First-principles data

Crystal  System  Functional  Remark  Smallest bonded Si–Si distance [angstrom]  Longest Si–Si bond [angstrom]  Bond length between surface Si and adsorbate In [angstrom]
clean Si(100)-p(2×2) with buckled dimers  surface Si atom (bonded to 3 Si, and to In of the adsorbate; 0.2 Å below the adsorbate-free surface's top heavy atom; one of 2 alike) beside intact adsorbed InCl3, θ = 0.85 nm⁻²  r²SCAN+rVV10  partly dissociated, with a bond stretched by over 18%; at best metastable, as a reacted form is lower  2.37  2.43  2.79